{"formula": "substrate-free ultrathin HfO2 film (polar orthorhombic Pmn21 parent phase, (010) orientation, 4 cation layers)", "case": "indices based on a 3.4 × 5.1 × 3.8 Å unit cell, bare surfaces", "xc": "one-shot HSE06 on r2SCAN+rVV10 orbitals and geometries", "remark": "not checked against measurements", "specific surface energy (mean of both faces) [J/m²]": 0.86, "relative energy with the bulk monoclinic (P21/c) phase set to zero [meV per cation]": 484.1, "E(parent bulk) − E(monoclinic P21/c bulk) [meV per cation]": 136.2}
{"formula": "isolated Sb adatom on an unsupported 1T-HfSe2 monolayer", "xc": "r2SCAN+rVV10", "remark": "not checked against measurements", "E^f[X^0] with μ_Sb fixed at bulk elemental Sb [eV]": 2.26}
{"formula": "gas-phase reaction WOF4 → WF4 + O", "xc": "ωB97M(2)//PBE0-D3(BJ)", "remark": "not checked against measurements", "BDE at 298 K [kJ/mol]": 695.9}
{"formula": "the reaction Cu(Me-amd)* → Cu(CH3NC(CH3)NCH2)* + H* on Al-terminated θ-CuAl2(001)", "case": "Me-amd: N,N'-dimethylacetamidinate", "xc": "harmonic transition-state theory on r2SCAN+rVV10//rev-vdW-DF2", "remark": "the same calculation in rev-vdW-DF2 missed its lab check on barriers; the surface itself rearranges", "log10 of the forward rate constant in s⁻¹ at 200 °C": 6.8, "log10 of the forward rate constant in s⁻¹ at 300 °C": 7.5, "log10 of the forward rate constant in s⁻¹ at 400 °C": 8.0, "log10 k_b (s⁻¹ per site, unit coverages) at 300 °C": 8.8, "log10 of the reactive sticking probability at 300 °C": 0.0}
{"formula": "gas-phase proton-transfer reaction SiHCl3 + HN(CH3)2 → SiCl3N(CH3)2 + H2", "xc": "ωB97X-D3(BJ)", "entropy of reaction at 298 K and 1 bar [J/(mol K)]": -40.5, "zero-point energy correction to the reaction enthalpy [kJ/mol]": -20.8}
{"formula": "a-InZnO (In:Zn = 5:1)", "case": "O atom (bonded to 4 In; 3.16 Å from the defect) at interstitial H (charge +1; as a hydroxyl; nearest metals In at 2.5 Å, In at 2.6 Å, In at 2.7 Å, In at 2.9 Å and In at 3.0 Å)", "xc": "r²SCAN", "remark": "not checked against measurements; a learned potential made the glass; without the cell's charged background, about 0.2 eV higher per unit of positive charge; with the core hole its sign may differ", "initial-state O 1s core-level shift (CLS) from the mean O binding energy in the defect-free film [eV]": 0.08, "initial-state O 1s core-level binding energy shift relative to the same atom in the defect-free structure [eV]": 0.13}
{"formula": "InP (indium monophosphide)", "sg": "F-43m", "case": "under uniaxial tension along [100], all other stress components relaxed", "xc": "r²SCAN", "separation of the indium–phosphorus neighbours most extended by the load at 27.5% applied tensile strain [Å]": 2.718, "separation of the indium–phosphorus neighbours most extended by the load at 30% applied tensile strain [Å]": 2.738, "separation of the indium–phosphorus neighbours most extended by the load at 32.5% applied tensile strain [Å]": 2.756, "separation of the indium–phosphorus neighbours most extended by the load at 35% applied tensile strain [Å]": 2.774, "separation of the indium–phosphorus neighbours most extended by the load at 37.5% applied tensile strain [Å]": 2.789, "separation of the indium–phosphorus neighbours most extended by the load at 40% applied tensile strain [Å]": 2.797}
{"formula": "reaction Rh(C2H4)2(acac)* → Rh(CH3C(O)CHC(CH2)O)(C2H4)2* + H* on Rh(111) precovered with 23.5 B per nm²", "case": "1.57 nm² cell, acac: acetylacetonate", "xc": "r2SCAN+rVV10//rev-vdW-DF2", "remark": "the same calculation in rev-vdW-DF2 missed its lab check on clean surfaces' barriers; an adsorbed state may be short-lived; the layer has a lower arrangement that the search missed; the search may have missed a lower arrangement of the layer; the slab's lower magnetic state isn't used", "activation energy from the adsorbed reactant [eV]": 1.35}
{"formula": "step in which adsorbed Al(CH3)2Cl and adsorbed ScI3 react to give adsorbed Al(CH3)2ClI and adsorbed ScI2 on Al/Sc-terminated Al3Sc(111)", "xc": "harmonic transition-state theory on RPBE//rev-vdW-DF2", "remark": "only an estimate, as no saddle converged", "lg(k_f/s⁻¹) at 200 °C, site-normalised, unit coverages": -4.4, "lg(k_f/s⁻¹) at 300 °C, site-normalised, unit coverages": -1.6, "lg(k_f/s⁻¹) at 400 °C, site-normalised, unit coverages": 0.5, "log10 k_b (s⁻¹ per site, unit coverages) at 300 °C": 5.9}
{"formula": "Si (elemental silicon)", "sg": "Fd-3m", "case": "cleavage fracture on a (111) plane decorated with Al_Si substitutional defects, 1 Al per 4 primitive in-plane unit cells (planar density 1.95 × 10¹⁴ cm⁻²), electrically neutral cell, cleaved between layers initially 2.36 Å apart, Al on the relaxed fracture surface", "xc": "r²SCAN", "remark": "may depend on the slab's thickness; may be a surface state", "vacuum-referenced binding energy of the highest occupied state of the Al-bearing face [eV]": 4.68}
{"formula": "uncovered (111) face of CoSi2 with a terminal silicon–cobalt–silicon trilayer", "case": "surface Co atom (bonded to 7 Si, and to I of the adsorbate; 0.4 Å below the adsorbate-free surface's top heavy atom) beside intact adsorbed HI, coverage 0.91 × 10¹⁴ cm⁻²", "xc": "r2SCAN+rVV10", "remark": "at best metastable, as a reacted form is lower", "minimum bond distance r_min(Co–Si) [Å]": 2.31, "Co-Si bond length (max) [Å]": 2.45, "length of the Co-I bond to the adsorbed species [Å]": 2.60}
{"formula": "SiH2N(CH3)2(ads) → SiHN(CH3)2(ads) + H(ads) on C54-TiSi2(131) (Si/Ti termination, a < b < c)", "xc": "harmonic transition-state theory on optB88-vdW//rev-vdW-DF2", "remark": "the same calculation in rev-vdW-DF2 missed its lab check on barriers", "log10 of the forward rate constant in s⁻¹ at 200 °C": 5.6, "log10 of the forward rate constant in s⁻¹ at 300 °C": 7.0, "log10 of the forward rate constant in s⁻¹ at 400 °C": 8.1, "log10 k_b (s⁻¹ per site, unit coverages) at 300 °C": 6.9}